First-principles data

r2SCAN with HSE06 band edges predicts that a Ba vacancy (VBa) in monoclinic BaBi₂B₄O₁₀ (space group P2₁/c) (remark: further charges may be stable) has a trap level Et − Ev (4+/2+) of 0.17 eV, a trap depth Ec − Et (4+/2+) of 4.53 eV, a trap level Et − Ev (-/2-) of 1.30 eV and a trap depth Ec − Et (-/2-) of 3.40 eV.

hybrid DFT (HSE06) predicts that Cd on Ag's site in Ag2Mo2O7 (space group P-1) (site 2i at 0.23 0.73 0.54) (remark: further charges may be stable) has a trap level Et − Ev (+/0) of 2.49 eV and a trap depth Ec − Et (+/0) of 0.60 eV.

r2SCAN with HSE06 band edges gives a H interstitial (Hᵢ) in rhombohedral ordered Ga₀.₅Al₀.₅P (space group R3m) a trap level Et − Ev (+/-) of 1.18 eV and a trap depth Ec − Et (+/-) of 1.08 eV.

r2SCAN with HSE06 band edges predicts that an O vacancy (VO) in scheelite-type calcium molybdenum oxide (remark: further charges may be stable) has a trap level Et − Ev (2+/+) of 2.37 eV, a trap depth Ec − Et (2+/+) of 2.51 eV, a trap level Et − Ev (+/0) of 3.68 eV and a trap depth Ec − Et (+/0) of 1.20 eV.

hybrid DFT (HSE06) predicts that S-site As (AsS) in monoclinic zirconium trisulphide (space group P2₁/m) (on the 2e position, fractional coordinates 0.03, 0.25, 0.83) has a trap level Et − Ev (0/-) of 1.33 eV and a trap depth Ec − Et (0/-) of 0.65 eV.

DD-RSH-CAM predicts that a Si antisite on the S site (SiS) in HP2-silicon(IV) sulfide (on the 4e position, fractional coordinates 0.41, 0.14, 0.58) has a trap level Et − Ev (2+/+) of 1.43 eV, a trap depth Ec − Et (2+/+) of 3.25 eV, a trap level Et − Ev (+/0) of 1.71 eV, a trap depth Ec − Et (+/0) of 2.97 eV, a trap level Et − Ev (0/-) of 3.37 eV and a trap depth Ec − Et (0/-) of 1.32 eV.

PBE0 predicts that a complex of Al-site Li and N-site C (LiAl–CN) in w-aluminium nitride (remark: C_N–Li_Al(+2) has rearranged away from the named sites; C_N–Li_Al can rearrange into a lower defect) has a trap level Et − Ev (2+/-) of 2.17 eV.

hybrid DFT (HSE06) predicts that a Ca vacancy (VCa) in rhombohedral calcium carbodiimide (space group R3̄m) has a trap level Et − Ev (0/2-) of 0.97 eV and a trap depth Ec − Et (0/2-) of 3.85 eV.

PBE0 gives Si on Hf's site next to Y on Hf's site in HfO2 (space group Pca21) (remark: the host may rearrange around Si_Hf–Y_Hf(+1)) a trap level Et − Ev (+/0) of 1.04 eV.

DD-RSH-CAM predicts that a H interstitial (Hᵢ) in trigonal ordered Mg₀.₁₂₅Zn₀.₈₇₅O (space group P3m1) has a trap level Et − Ev (+/0) of 4.33 eV and a trap depth Ec − Et (+/0) of 0.04 eV.

r2SCAN with HSE06 band edges gives a Li antisite on the Si site (LiSi) in tetragonal NaLi₃SiO₄ (space group I4₁/a) a trap level Et − Ev (2-/3-) of 4.50 eV and a trap depth Ec − Et (2-/3-) of 1.97 eV.

DFT (r2SCAN) gives a complex of Hf-site Ti and Hf-site La (TiHf–LaHf) in zircon-type hafnium orthosilicate a trap level Et − Ev (+/0) of -0.12 eV, a trap level Et − Ev (0/-) of 0.27 eV, a trap level Et − Ev (-/2-) of 3.70 eV and a trap level Et − Ev (2-/3-) of 5.80 eV.